O at the Cu(001)/TiN(001) coincidence interface, substituting for Cu 0.8 Å from the interface plane, one solute atom per 0.83 nm², matched at 13:9 surface cells, rotated by 33.7°, TiN strained by 1.5% and 1.5% by r2SCAN meta-GGA (remark: not checked against measurements; an idealized interface, with no sites tried inside the TiN; may depend strongly on the coverage) -> ΔE$_{seg}$ from a bulk Cu interstitial site (negative = attractive) -2.01 eV
N at the Σ7 (321)[-111] symmetric tilt grain boundary in fcc Cu, most stable interstitial site, one solute atom per 0.96 nm² by r2SCAN meta-GGA (remark: this method missed its lab check) -> ΔE$_{seg}$ from a bulk Cu interstitial site (negative = attractive) -0.58 eV